DFT results

With rev-vdW-DF2, we obtain for CHC on Cu(111) (remark: this method missed its lab check) a formation energy ΔE$_{f}$ with respect to gaseous CH$_{4}$ and H$_{2}$ of 3.88 eV.
Calculations on C2 on Rh(111) with r2SCAN+rVV10//rev-vdW-DF2 (remark: the same calculation in rev-vdW-DF2 missed its lab check; the slab's lower magnetic state isn't used) yield a formation energy ΔE$_{f}$ with respect to gaseous CH$_{4}$ and H$_{2}$ of 3.70 eV.